First-principles data

ZrTi4Te4 (I4/m)
functional: r²SCAN
average volume per atom: 22.4 Å³/atom

In2O3: In2O3 with 2 Ga, 1 O and 1 Si added, and 3 In removed, in charge state −1, structure 9814b6
functional: r²SCAN
net change in energy since the start: -0.60 eV

Ru Σ7(21-30) with B
functional: PBE
grain-boundary segregation energy E_seg: -2.14 eV per solute
grain-boundary embrittlement energy E_emb: -0.401 eV per solute
E_seg of the least bound solute: -2.14 eV
GB expansion: 0.377 Å

Ir2OsB2 (I4/mmm)
functional: LDA
net magnetization: 0.00 μ_B/atom